Computed values

Formula  Space group  System  Method  Result
CdHgSeTe  Pmm2  -2% biaxial strain in the (001) plane  revPBE+D3(BJ)  cell volume per atom 31 Å³/atom
MgCdZn4O6  P2/m  -0.8% biaxial strain in the (001) plane  PBE  strain energy 1.428 meV per atom; mean biaxial stress (tension positive) -2.659 GPa